DFT results

We ran r2SCAN+D4 on Mg2Zn3Se4Te [Imm2] (at 6 GPa) and found that its theoretical E_gap is 2.13 eV.
We ran PET-OMat-S (machine-learned potential) on ordered InP₀.₆As₀.₄ [I4̄m2, tetragonal] and found that its C44 is 38.20 GPa, its ν_H is 0.271, its H_V (empirical estimate) is 4.350 GPa, its polycrystalline longitudinal sound velocity is 4.330 km/s, its polycrystalline shear wave velocity is 2.425 km/s and its θ_D^el is 265.6 K.
When the copper silicide Cu₄Si [I4/m, tetragonal] (+1.5% axial strain in the [001] direction) is calculated with PET-MAD-S 1.6 (machine-learned potential) (remark: without LO-TO splitting), the highest phonon wavenumber at q = 0 (without LO–TO splitting) is 278 1/cm.
We ran DFT-PBEsol on ordered Sn₀.₃₇₅Ge₀.₆₂₅ [Cm, monoclinic] (+3% (001) biaxial strain) and found that its density of states within about 0.2 eV of the Fermi energy is 0.097 states/eV per atom, its strain energy is 14.94 meV/atom and its mean biaxial stress (tension positive) is 2.827 GPa.